Simulation summary

[HSE03] PbHgS2 (Pmc21, #26), fixed CdHgS2 cell: calculated smallest direct gap = 1.338 eV
[hybrid DFT (HSE06)] Li2BeSnS4 (I-4, #82), fixed Li2BeSnSe4 cell: calculated smallest direct gap = 3.386 eV